DFT results

bare W(110), reaction MoO2Cl2 → MoOCl2* + O* at a full inhibitor layer of butanethiol (bound by BuSH → C4H9S* + ½ H2; 6.1 per nm²), 1.48 nm² cell | optB88-vdW//r²SCAN+rVV10 (remark: not checked against measurements; the inhibitors move aside, over an unknown barrier) | ΔE, separated reactants → adsorbed products: -2.68 eV
amorphous SiO₂ with 4.1 OH/nm², reaction O-[C3H9Si]* + Y(MeCp)3 → O-Y(MeCp)2* + [C3H9Si]MeCp (Y(MeCp)3 = tris(methylcyclopentadienyl)yttrium) at a full inhibitor layer of (dimethylamino)trimethylsilane (bound by SiMe3(NMe2) + H* → SiC3H9* + C2H7N; 2.8 per nm²), less one molecule per cell,, 1.45 nm² surface unit cell, gas-phase pressure of 10 Pa | transition-state theory on r²SCAN+rVV10 (remark: not checked against measurements; a higher saddle may lie on the way; from a constrained structure, not a true saddle; one patch of a glass that a learned potential made; the slab has a lower form; with estimated vibrations) | log10(r_net / s⁻¹) per site at 150 °C, competing reactions neglected: -33.4 | log10(r_net / s⁻¹) per site at 250 °C, competing reactions neglected: -27.7 | log10(r_net / s⁻¹) per site at 350 °C, competing reactions neglected: -23.7
amorphous HfO2 with 6.7 OH per nm², trimethylindium adsorbed on a full inhibitor layer of aniline (bound by aniline + OH* → C6H6N* + H2O; 4.2 per nm²), less one molecule per cell,, 1.19 nm² cell | transition-state theory on HSE06-D3(BJ)//r²SCAN+rVV10 (remark: not checked against measurements; one patch of a glass that a learned potential made; with estimated vibrations) | Arrhenius activation energy of molecular desorption at 250 °C: 0.72 eV | log10 of the molecular desorption rate constant in s⁻¹ at 150 °C: 7.7 | log10 of the molecular desorption rate constant in s⁻¹ at 250 °C: 9.4 | log10 of the molecular desorption rate constant in s⁻¹ at 350 °C: 10.5
bare TiN(100), reaction Ru(tmm)(CO)3 → Ru(tmm)(CO)2* + CO* (Ru(tmm)(CO)3 = tricarbonyl(trimethylenemethane)ruthenium) at a full inhibitor layer of butylsilane (bound by SiH3(nBu) → SiC4H11* + ½ H2; 5.6 per nm²), less one molecule per cell,, 1.78 nm² cell, gas at 10 Pa | transition-state theory on optB88-vdW//r²SCAN+rVV10 (remark: not checked against measurements; a by-product's leaving isn't counted; an unconfirmed saddle; the product can fall back, so it assumes a further step that takes 1 s; with estimated vibrations) | log10(r_net / s⁻¹) per site at 150 °C, competing reactions neglected: -27.2 | log10(r_net / s⁻¹) per site at 250 °C, competing reactions neglected: -24.6 | log10(r_net / s⁻¹) per site at 350 °C, competing reactions neglected: -22.8
clean Cu(111) surface, reaction Ru(PhEt)(Et-chd) → Ru(PhEt)* + Et-chd* (Ru(PhEt)(Et-chd) = (1-ethyl-1,4-cyclohexadiene)(ethylbenzene)ruthenium) at a full inhibitor layer of pyridine (bound by pyridine → C5H4N* + ½ H2; 4.7 per nm²), less one molecule per cell,, 1.48 nm² surface unit cell, gas-phase pressure of 10 Pa | transition-state theory on optB88-vdW//r²SCAN+rVV10 (remark: not checked against measurements; a by-product's leaving isn't counted; a higher saddle may lie on the way; a spectator ligand has slipped on or left its metal; from a constrained structure, not a true saddle; the inhibitors move aside, over an unknown barrier; with estimated vibrations) | log10(r_net / s⁻¹) per site at 150 °C, competing reactions neglected: -26.9 | log10(r_net / s⁻¹) per site at 250 °C, competing reactions neglected: -21.7 | log10(r_net / s⁻¹) per site at 350 °C, competing reactions neglected: -18.1
bare Ru(0001), reaction C3H4F3S* → C3H4F3* + S* at a full inhibitor layer of CF3C2H4SH (bound by CF3C2H4SH → C3H4SF3* + ½ H2; 5.7 per nm²), 1.57 nm² cell | transition-state theory on rev-vdW-DF2//r²SCAN+rVV10 (remark: r2SCAN+rVV10 missed its lab check on layers' densities and losses; the products may lie far above their lowest places; with estimated vibrations) | log k_b (base 10, backward reaction, s⁻¹) at 250 °C: 8.6